Calculated properties

compound & system & method & remark & d_Cl-Ga [Å] & height h above the top non-H atom of the adsorbate-free slab [Å] \\
\hline
Ru(0001), with a quarter layer of O in hcp hollows (2×2) & Cl atom (bonded to Ga; one of 2 alike) of intact adsorbed GaCl3, coverage 0.99 per nm² & r2SCAN+rVV10 & at best metastable, as a reacted form is lower & 2.12 & 2.8 \\